Calculated properties

HSE06 run on hafnon (hafnium orthosilicate), complex formed by a La-on-Hf substitution and a B-on-Si substitution (remark: the host may rearrange around B_Si–La_Hf(+1)) finished: binding energy (positive if they attract) (B_Si(+1) + La_Hf(0) → B_Si–La_Hf(+1)) = 1.28 eV